Calculations on Hf on Si's site next to N on O's site in alpha-quartz SiO2 (P3221) (charge +1, spin 1, about C1 symmetry, nucleus: N with 1 Si at 1.81 Å and 1 Hf at 2.33 Å, part of the defect and with the most spin) with PBEsol on HSE06 geometries yield a ¹⁴N isotropic hyperfine coupling constant of 17.8 MHz, a nitrogen-14 anisotropic hyperfine parameter (A∥ − a)/2 of -20.6 MHz, a ¹⁴N quadrupole coupling constant e²qQ/h of -4.31 MHz and a ∫(ρ↑ − ρ↓) dV over the atom's Voronoi cell of 1.744 electrons. Calculations on (001)-oriented polar orthorhombic ZrO₂ (space group Pca2_1) between short-circuited titanium-terminated TiN(111) electrodes (8 cation planes thick, rock-salt TiN strained to fit the film, abrupt single-domain model, polarization counted from cubic fluorite, with 1/2 O added and 1/2 H added for each outermost cation at its top interface, at the bottom electrode) with TASK on r²SCAN+rVV10 geometries (remark: the same calculation in r2SCAN+rVV10 missed its lab check; a band edge is near the Fermi level in r2SCAN+rVV10, so carriers may spill into the film; electrons in the film probably pin an interface's barrier; includes any change in the interface's bonding) yield an n-type SBH difference between polarization states (away from minus toward the electrode) of 0.92 eV.